Simulation summary

crystal  space group  method  result
dysprosium titanium germanide (DyTiGe)  P4/nmm, No. 129  r2SCAN  mass per unit volume 7.49 g/cm^3; decomposition energy ΔEd (compound minus competing phases) -51 meV/atom; density of states at the Fermi energy 0.37 per eV per atom
molybdenum iron boride (Mo4FeB3)  I4/mcm, No. 140  r2SCAN  mass per unit volume 8.80 g/cm^3; decomposition energy ΔEd (compound minus competing phases) 24 meV/atom; crystal binding energy relative to isolated atoms 6.11 eV atom⁻¹; density of states at the Fermi energy 0.47 per eV per atom
Ag3Cu3P2S8  P1  r2SCAN  mass per unit volume 4.50 g/cm^3; decomposition energy ΔEd (compound minus competing phases) 6 meV/atom; crystal binding energy relative to isolated atoms 3.48 eV atom⁻¹
Zr5ZnSn3  P63/mcm  r2SCAN  mass per unit volume 7.60 g/cm^3; decomposition energy ΔEd (compound minus competing phases) -49 meV/atom; crystal binding energy relative to isolated atoms 5.06 eV atom⁻¹; density of states at the Fermi energy 0.67 per eV per atom